CdZn4S4Te (R3m) by PBE+D3(BJ) (remark: doubtful: the gap is so narrow that the bands may be inverted) -> mean electron mass 0.13 electron masses